First-principles data

According to sX-LDA, the (1 1 0) surface of aluminium oxide (space group #15) (thickness t = 9.3 Å) has a calculated direct band gap of 5.191 eV. As measured, bulk Al2O3 (corundum, R-3c) has a band gap of 9.1 eV (300 K, normal-incidence specular reflectance). At the hybrid DFT (HSE06) level, the (11-20) surface of InKO2 (space group #194) (thickness t = 5.0 Å) shows a calculated direct band gap of 3.217 eV. According to hybrid DFT (HSE06), the (110) surface of TiO2-II (space group Pbcn) (10.5 Å film) has a calculated direct band gap of 4.313 eV. In experiments on bulk TiO2 (anatase, I41/amd), the smallest direct gap is 3.5 eV. At the hybrid DFT (HSE06) level, the (0 1 0) surface of ordered CdS0.25Se0.75 (space group #12) (thickness t = 3.9 Å) shows a calculated direct band gap of 1.788 eV. According to PBEsol+D3, the (1 0 0) surface of ordered In0.4Ga0.6Sb (space group #119) (thickness t = 4.4 Å) has a calculated direct band gap of 0.863 eV. Experiment gives bulk In0.4Ga0.6Sb (alloy, F-43m) a band gap of 0.4 eV (polycrystal, 300 K, electrical and optical). At the hybrid DFT (HSE06) level, the (0 1 0) surface of Al2InAs3 (space group #9) (thickness t = 12.3 Å) shows a calculated direct band gap of 2.154 eV. According to DFT (PBEsol), the (101) surface of ScCuOS (space group P4/nmm) (13.2 Å film) has a calculated direct band gap of 1.486 eV. At the HSE06+D3 level, a two-dimensional (2D) nanosheet of ScLiI4 (space group #12) (4L) shows a calculated direct band gap of 2.641 eV. According to hybrid DFT (HSE06), the (1 0 0) surface of Sn2MgSb2 (space group #36) (thickness t = 4.7 Å) has a calculated direct band gap of 0.733 eV. According to HISS+SOC, a (100)-oriented film of SnPb2S3 (~8 Å thick ({110} of the parent cubic lattice), outermost Pb replaced by Cd) has a calculated direct band gap of 1.656 eV. According to revTPSS, the (0 1 0) surface of silver antimony ditelluride (space group #12) (thickness t = 8.6 Å) (remark: doubtful: the gap is so narrow that the bands may be crossed or inverted) has a calculated direct band gap of 0.517 eV. At the DFT (r2SCAN) level, the (1 1 0) surface of AlBiTe3 (space group #11) (thickness t = 11.1 Å) shows a calculated direct band gap of 1.433 eV. At the DFT (LDA) level, the (0 1 0) surface of GaAgSTe (space group #9) (thickness t = 8.4 Å) shows a calculated direct band gap of 1.341 eV. At the hybrid DFT (HSE06) level, HgZnS2 (space group Cm) shows a calculated direct band gap of 1.516 eV. At the DFT (r2SCAN) level, the (11-20) surface of ZnKSb (space group #194) (thickness t = 6.7 Å) shows a calculated direct band gap of 1.143 eV. At the HSE06+D3 level, a two-dimensional (2D) nanosheet of CdLiI3 (space group #12) (layer number N = 1) shows a calculated direct band gap of 4.062 eV.